| Compound | Case | Functional | Distance from the N atom to its nearest neighbour, Te (charge +1) [Å] | Distance from the N atom to its nearest neighbour, Te (charge 0) [Å] | Distance from the N atom to its nearest neighbour, Te (charge -1) [Å] |
|---|---|---|---|---|---|
| t-tellurium | N_i center | r2SCAN+rVV10 | 1.98 | 1.99 | 1.96 |